Simulation summary

At the r2SCAN level, the (010) surface of NaO2 (Pnnm) (11.1 Å film) shows an electronic density of states near the Fermi level (within about 0.2 eV) of 0.997 states/eV per atom.
According to PBE, ReMoS4 (No. 8) has an electronic density of states near the Fermi level (within about 0.2 eV) of 0.444 states/eV per atom.
At the PBEsol level, the (010) facet of CoB (No. 62) (film 9.1 angstroms in thickness) (remark: doubtful) shows an electronic density of states near the Fermi level (within about 0.2 eV) of 0.282 states/eV per atom.
At the PBEsol level, the (001) facet of CoRuSi2 (No. 4) (film 9.1 angstroms in thickness) shows an electronic density of states near the Fermi level (within about 0.2 eV) of 0.482 states/eV per atom and a max. atomic spin moment m_s of 0.000 Bohr magnetons.
At the PBE level, the (10-10) facet of IrRu (No. 164) (film 7.0 angstroms in thickness) shows an electronic density of states near the Fermi level (within about 0.2 eV) of 1.214 states/eV per atom.
According to r2SCAN+D3(BJ), the (101) facet of θ-CuAl2 (No. 140) (film 9.4 angstroms in thickness) has an electronic density of states near the Fermi level (within about 0.2 eV) of 0.342 states/eV per atom.
At the WC level, rock-salt TiN (Fm-3m) shows an electronic density of states near the Fermi level (within about 0.2 eV) of 0.421 states/eV per atom and an avg. Fermi velocity v_F of 7.098 10⁵ m/s.
At the PBE level, the (10-10) facet of ZrHf2C3 (No. 164) (film 5.7 angstroms in thickness) shows an electronic density of states near the Fermi level (within about 0.2 eV) of 0.668 states/eV per atom.
According to PBE, the (11-20) surface of GeSnC2 (R3m) (5.1 Å film) has an electronic density of states near the Fermi level (within about 0.2 eV) of 0.279 states/eV per atom.
At the PBE level, the (10-10) facet of VTa2C3 (No. 164) (film 10.8 angstroms in thickness) shows an electronic density of states near the Fermi level (within about 0.2 eV) of 0.390 states/eV per atom.
According to PBE, Ga2NP (No. 156) has an electronic density of states near the Fermi level (within about 0.2 eV) of 0.077 states/eV per atom.
According to PBEsol, the (001) facet of FeNi (No. 12) (film 17.0 angstroms in thickness) has an electronic density of states near the Fermi level (within about 0.2 eV) of 0.893 states/eV per atom, a DOS spin polarization near E_F of -60.03 % and a max. atomic spin moment m_s of 2.875 Bohr magnetons.